DFT results

Compound  Symmetry  Method  θ_D from the mean sound velocity [K]
PbSSnTe  No. 8  PBEsol  196.4
thallium indium iodide Tl3In2I5  No. 12  PBEsol  106.5
BrI2Li3  No. 44  PBEsol  136.7
intermetallic ZrRuCoAl  No. 44  PBEsol  476.6
intermetallic LaAg2Zn  No. 166  PBEsol  212.8
Hf3ZnO  Cmcm  PBEsol  337.6
barium strontium lutetium oxide Ba2SrLu4O9  No. 155  SevenNet-l3i5 (machine-learned potential)  348.8
PoSSr2  No. 123  HSE06  223.6
intermetallic Pt4Au4MgAg7  No. 160  EAM (force field)  211.7
barium selenide Ba6Se5  No. 12  PET-OMAD-S (machine-learned potential)  188.0
InGaB2As4  P1  SevenNet-0 (machine-learned potential)  267.4
cesium tin antimonide CsSnSb  No. 12  PBEsol  116.5
barium indium aluminum telluride BaInAlTe4  No. 125  PBEsol  155.3
intermetallic Sc3Zn4Al2  No. 12  PBEsol  455.4
hafnium platinum indium antimonide Hf2Pt2InSb  No. 122  PBEsol  272.5
intermetallic ScCu2AlGa2  No. 66  PET-OMat-S (machine-learned potential)  404.0
Rh3Ru4Ti  Pmm2  PET-OMat-S (machine-learned potential)  455.0
KRb4AuO2Te  P4/mmm  PBEsol  163.6
intermetallic ScNi3PtAu  No. 160  r2SCAN  354.9
Pd2AuCu2  Cmcm  r2SCAN  252.3
intermetallic Ca2Pd2In3  No. 12  PBEsol  253.1
YInSnBr6  P312  r2SCAN  102.2
intermetallic Nb4WAl  No. 12  PET-OMat-S (machine-learned potential)  298.1
N4OSTi4  No. 8  SevenNet-0 (machine-learned potential)  336.0